PBEsol on rescaled r2SCAN geometries predicts that an iodine interstitial (I_i) in titanium silicide (TiSi2) in Fddd, #70 (I_Si plus the kicked-out Si atom, p_I2 = 1 bar, competing compounds not considered) (remark: not checked against measurements; the small cell strains the interstitial, raising its energy) has a log10 of the iodine solubility (atoms per host atom) at 100 °C of -65.9, a log10 of the iodine solubility (atoms per host atom) at 400 °C of -38.9 and a log10 of the iodine solubility (atoms per host atom) at 800 °C of -26.3.